Computed values

Task: estimate the MACE-MPA-0 (machine-learned potential) result for FeRu2Co3Ni6 (Cm, No. 8).
Answer: VRH shear modulus G 98.51 GPa, VRH Young's modulus 254.3 GPa, highest Gamma-point phonon wavenumber of the calculated cell 236.9 1/cm, energy relative to the composition-weighted average of FeCoNi2 and RuCoNi2 in their R3m forms -6.793 meV atom⁻¹, Voigt-Reuss-Hill Poisson ratio ν_VRH 0.290 and longitudinal sound velocity vl (polycrystalline) 5.966 km/s

Q: What does PET-OMat-S (machine-learned potential) give for InGaAlP3 (Imm2, No. 44)?
A: The VRH shear modulus G is 40.64 GPa and the VRH Young's modulus is 102.6 GPa.

Task: estimate the SevenNet-0 (machine-learned potential) result for Cd6ZnHg3Se2Te8 (C2, No. 5).
Answer: VRH shear modulus G 10.32 GPa, VRH Young's modulus 28.27 GPa, highest Gamma-point phonon wavenumber of the calculated cell 159.5 1/cm, energy relative to the composition-weighted average of Cd3Hg2SeTe4 and Cd3Zn2SeTe4 in their I-4m2 forms 0.489 meV atom⁻¹, Voigt-Reuss-Hill Poisson ratio ν_VRH 0.370 and longitudinal sound velocity vl (polycrystalline) 2.869 km/s

Q: What does PET-MAD-S 1.6 (machine-learned potential) give for PtCoOSe (R3m, No. 160)?
A: The VRH shear modulus G is 63.89 GPa, the VRH Young's modulus is 170.7 GPa, the second-order elastic constant C11 is 213.9 GPa, the second-order elastic constant C12 is 122.8 GPa, the second-order elastic constant C13 is 111.4 GPa and the second-order elastic constant C33 is 541.7 GPa.

Q: What does PBEsol give for K4ZnPAs (R3m, No. 160)?
A: The VRH shear modulus G is 8.53 GPa, the VRH Young's modulus is 22.07 GPa, the second-order elastic constant C11 is 32.19 GPa, the second-order elastic constant C12 is 10.66 GPa and the second-order elastic constant C13 is 7.86 GPa.

Task: estimate the MACE-MPA-0 (machine-learned potential) result for CaCO (I4mm).
Answer: VRH shear modulus G 31.91 GPa, VRH Young's modulus 85.92 GPa, second-order elastic constant C11 113.3 GPa, second-order elastic constant C12 71.41 GPa, second-order elastic constant C13 55.70 GPa and second-order elastic constant C33 295.9 GPa

Q: What does MACE-MPA-0+D3(BJ) (machine-learned potential) give for Sb4S3Te3 (Cm, No. 8)?
A: The VRH shear modulus G is 16.62 GPa and the VRH Young's modulus is 44.30 GPa.

Q: What does PBEsol give for AlInN2 (P-4m2)?
A: The VRH shear modulus G is 78.41 GPa, the VRH Young's modulus is 203.6 GPa, the energy relative to the composition-weighted average of InN and AlN in their F-43m forms is 49.48 meV atom⁻¹, the Voigt-Reuss-Hill Poisson ratio ν_VRH is 0.298, the longitudinal sound velocity vl (polycrystalline) is 7.027 km/s and the vt (polycrystal) is 3.770 km/s.

Task: estimate the rigid-ion Morse (force field) result for Ba2SrCaSn4O12 (I4/mmm, No. 139).
Answer: VRH shear modulus G 67.73 GPa, VRH Young's modulus 177.4 GPa, highest Gamma-point phonon wavenumber of the calculated cell 857.1 1/cm, Voigt-Reuss-Hill Poisson ratio ν_VRH 0.309, longitudinal sound velocity vl (polycrystalline) 6.136 km/s and vt (polycrystal) 3.224 km/s

Task: estimate the PET-OMat-S (machine-learned potential) result for Sn3Si2CGe4 (Imm2).
Answer: VRH shear modulus G 39.02 GPa, VRH Young's modulus 96.80 GPa, highest Gamma-point phonon wavenumber of the calculated cell 715.3 1/cm and energy relative to the composition-weighted average of Si5CGe4 and Sn5CGe4 in their Imm2 forms -15.81 meV atom⁻¹

Task: estimate the MACE-MPA-0+D3(BJ) (machine-learned potential) result for SnSiO4 (P2_1, No. 4).
Answer: VRH shear modulus G 26.79 GPa, VRH Young's modulus 61.32 GPa, Voigt-Reuss-Hill Poisson ratio ν_VRH 0.144, longitudinal sound velocity vl (polycrystalline) 4.039 km/s, vt (polycrystal) 2.604 km/s and θD from the mean sound velocity 346.9 K

Task: estimate the PBE result for Na2LiRh3O6 (C2/m, No. 12).
Answer: VRH shear modulus G 60.38 GPa, VRH Young's modulus 154.8 GPa, highest Gamma-point phonon wavenumber of the calculated cell 530.5 1/cm, energy relative to the composition-weighted average of NaRhO2 and LiRhO2 in their R-3m forms 14.34 meV atom⁻¹, Voigt-Reuss-Hill Poisson ratio ν_VRH 0.282 and longitudinal sound velocity vl (polycrystalline) 5.806 km/s

Task: estimate the SevenNet-0 (machine-learned potential) result for CdMgAl3GaO8 (R3m, No. 160).
Answer: VRH shear modulus G 64.04 GPa, VRH Young's modulus 170.8 GPa, highest Gamma-point phonon wavenumber of the calculated cell 787.8 1/cm, energy relative to the composition-weighted average of CdMgGa4O8 and CdMgAl4O8 in their F-43m forms 0.897 meV atom⁻¹, Voigt-Reuss-Hill Poisson ratio ν_VRH 0.333 and longitudinal sound velocity vl (polycrystalline) 7.410 km/s

Q: What does PET-OMat-S (machine-learned potential) give for GaAlAsSb (Pm, No. 6)?
A: The VRH shear modulus G is 32.13 GPa, the VRH Young's modulus is 80.41 GPa, the Voigt-Reuss-Hill Poisson ratio ν_VRH is 0.251 and the empirically predicted hardness HV is 4.851 GPa.

Q: What does SevenNet-l3i5 (machine-learned potential) give for Mg2CdZn3O6 (Cm, No. 8)?
A: The VRH shear modulus G is 35.69 GPa, the VRH Young's modulus is 97.09 GPa and the Voigt-Reuss-Hill Poisson ratio ν_VRH is 0.360.

Q: What does CHGNet 0.3.0 (machine-learned potential) give for Li4Mn3FeAs4O16 (Pm, No. 6) (remark: not the ground state)?
A: The VRH shear modulus G is 20.99 GPa, the VRH Young's modulus is 56.10 GPa, the highest Gamma-point phonon wavenumber of the calculated cell is 757.8 1/cm, the energy relative to the composition-weighted average of LiMnAsO4 and LiFeAsO4 in their Pnma forms is -0.420 meV atom⁻¹, the Voigt-Reuss-Hill Poisson ratio ν_VRH is 0.336 and the longitudinal sound velocity vl (polycrystalline) is 4.634 km/s.

Q: What does SevenNet-0 (machine-learned potential) give for MnFeIn4O8 (F-43m, No. 216) (remark: not the ground state)?
A: The VRH shear modulus G is 40.53 GPa, the VRH Young's modulus is 110.0 GPa, the highest Gamma-point phonon wavenumber of the calculated cell is 540.9 1/cm, the energy relative to the composition-weighted average of FeIn2O4 and MnIn2O4 in their Fd-3m forms is -1.964 meV atom⁻¹, the Voigt-Reuss-Hill Poisson ratio ν_VRH is 0.356 and the longitudinal sound velocity vl (polycrystalline) is 5.461 km/s.

Task: estimate the SevenNet-0 (machine-learned potential) result for Au2Cu3Al5 (C2/m, No. 12).
Answer: VRH shear modulus G 22.34 GPa and VRH Young's modulus 63.06 GPa

Q: What does MACE-MPA-0 (machine-learned potential) give for GaAlSe3 (R32, No. 155)?
A: The VRH shear modulus G is 23.07 GPa, the VRH Young's modulus is 62.06 GPa, the second-order elastic constant C11 is 106.4 GPa, the second-order elastic constant C12 is 59.48 GPa, the second-order elastic constant C13 is 38.57 GPa and the second-order elastic constant C33 is 115.0 GPa.

Task: estimate the PET-OMat-S (machine-learned potential) result for CuZnS4 (P21/c).
Answer: VRH shear modulus G 24.59 GPa, VRH Young's modulus 66.05 GPa, highest Gamma-point phonon wavenumber of the calculated cell 492.8 1/cm, Voigt-Reuss-Hill Poisson ratio ν_VRH 0.343, longitudinal sound velocity vl (polycrystalline) 4.985 km/s and vt (polycrystal) 2.435 km/s

Q: What does rigid-ion Morse (force field) give for Li4Si3GeO10 (P1)?
A: The VRH shear modulus G is 39.55 GPa, the VRH Young's modulus is 100.6 GPa, the highest Gamma-point phonon wavenumber of the calculated cell is 1017 1/cm, the energy relative to the composition-weighted average of Li2Si2O5 and Li2Ge2O5 in their Ccc2 forms is 3.054 meV atom⁻¹, the Voigt-Reuss-Hill Poisson ratio ν_VRH is 0.272 and the longitudinal sound velocity vl (polycrystalline) is 6.885 km/s.

Task: estimate the PBEsol result for Ba2HfZrO6 (P4/mmm).
Answer: VRH shear modulus G 104.0 GPa, VRH Young's modulus 258.7 GPa, second-order elastic constant C11 301.8 GPa, second-order elastic constant C12 117.9 GPa, second-order elastic constant C13 84.45 GPa and second-order elastic constant C33 335.4 GPa

Q: What does PET-OMat-S+D3(BJ) (machine-learned potential) give for K4Mg3NiF12 (Im-3m)?
A: The VRH shear modulus G is 45.10 GPa, the VRH Young's modulus is 112.3 GPa, the highest Gamma-point phonon wavenumber of the calculated cell is 497.4 1/cm, the energy relative to the composition-weighted average of KNiF3 and KMgF3 in their Pm-3m forms is -0.993 meV atom⁻¹, the Voigt-Reuss-Hill Poisson ratio ν_VRH is 0.245 and the longitudinal sound velocity vl (polycrystalline) is 6.367 km/s.

Q: What does SevenNet-l3i5+D3(BJ) (machine-learned potential) give for RbAlHf2S5O (Amm2, No. 38)?
A: The VRH shear modulus G is 33.54 GPa, the VRH Young's modulus is 87.35 GPa, the highest Gamma-point phonon wavenumber of the calculated cell is 617.0 1/cm, the Voigt-Reuss-Hill Poisson ratio ν_VRH is 0.302, the longitudinal sound velocity vl (polycrystalline) is 4.993 km/s and the vt (polycrystal) is 2.658 km/s.

Q: What does GFN1-xTB (tight binding) give for Si6CSn3Ge2 (Cm, No. 8)?
A: The VRH shear modulus G is 25.76 GPa, the VRH Young's modulus is 71.13 GPa and the highest Gamma-point phonon wavenumber of the calculated cell is 795.2 1/cm.

Q: What does PET-OMat-S (machine-learned potential) give for Mg6SbP2As (C2/m, No. 12)?
A: The VRH shear modulus G is 30.24 GPa, the VRH Young's modulus is 75.58 GPa and the highest Gamma-point phonon wavenumber of the calculated cell is 344.7 1/cm.

Q: What does SevenNet-l3i5 (machine-learned potential) give for PdAu7 (Fm-3m)?
A: The VRH shear modulus G is 19.53 GPa, the VRH Young's modulus is 56.16 GPa, the second-order elastic constant C11 is 169.7 GPa, the second-order elastic constant C12 is 141.2 GPa, the second-order elastic constant C44 is 24.15 GPa and the highest Gamma-point phonon wavenumber of the calculated cell is 138.1 1/cm.

Q: What does SevenNet-0 (machine-learned potential) give for Ti2Ta2NbVC6 (Amm2, No. 38)?
A: The VRH shear modulus G is 128.4 GPa, the VRH Young's modulus is 337.1 GPa, the highest Gamma-point phonon wavenumber of the calculated cell is 623.6 1/cm, the energy relative to the composition-weighted average of TiTaNbC3 and TiTaVC3 in their I4mm forms is 12.70 meV atom⁻¹, the Voigt-Reuss-Hill Poisson ratio ν_VRH is 0.313 and the longitudinal sound velocity vl (polycrystalline) is 7.327 km/s.

Q: What does SevenNet-l3i5 (machine-learned potential) give for W2GeSi3 (Amm2, No. 38)?
A: The VRH shear modulus G is 95.93 GPa and the VRH Young's modulus is 251.7 GPa.

Task: estimate the rev-vdW-DF2 result for Pb4Te3S (Pm-3m, No. 221).
Answer: VRH shear modulus G 24.95 GPa, VRH Young's modulus 62.46 GPa, Voigt-Reuss-Hill Poisson ratio ν_VRH 0.252, longitudinal sound velocity vl (polycrystalline) 3.154 km/s, vt (polycrystal) 1.816 km/s and θD from the mean sound velocity 185.1 K

Task: estimate the PET-MAD-S 1.6 (machine-learned potential) result for SrLa (P-6m2, No. 187).
Answer: VRH shear modulus G 9.36 GPa, VRH Young's modulus 23.44 GPa, second-order elastic constant C11 30.45 GPa, second-order elastic constant C12 15.57 GPa, second-order elastic constant C13 4.36 GPa and second-order elastic constant C33 33.09 GPa

Task: estimate the PBE result for GaAl2AsSb2 (P3m1, No. 156).
Answer: VRH shear modulus G 31.25 GPa, VRH Young's modulus 78.08 GPa, second-order elastic constant C11 97.86 GPa, second-order elastic constant C12 32.04 GPa, second-order elastic constant C13 25.16 GPa and second-order elastic constant C33 106.3 GPa